{"compound": "o-hafnium oxide", "space_group": "#29", "system": "Y on the Hf site, charge 0, spin 1/2, about C1 symmetry, nucleus: Hf with 7 O at 2.09 to 2.21 Å, 2.13 Å from the atom with the most spin", "method": "r2SCAN on HSE06 geometries", "remark": "a lower, rearranged state exists; the defect's images may have set the spin's place; the electron may be partly the host's own", "net spin on the atom (in its Voronoi cell) [electrons]": -0.009}
{"compound": "4H-silicon carbide", "space_group": "#186", "system": "Cd on the Si site, 4H polytype, charge -1, spin 1/2, on the hexagonal site of Si, about C1 symmetry, nucleus: Si with 4 C at 1.84 to 1.89 Å, 1.84 Å from the atom with the most spin, mean of 2 alike", "method": "hybrid DFT (HSE06)", "net spin on the atom (in its Voronoi cell) [electrons]": 0.002, "net s spin on the atom (in its PAW sphere) [electrons]": -0.003, "net p spin on the atom (in its PAW sphere) [electrons]": -0.007, "net d spin on the atom (in its PAW sphere) [electrons]": 0.008}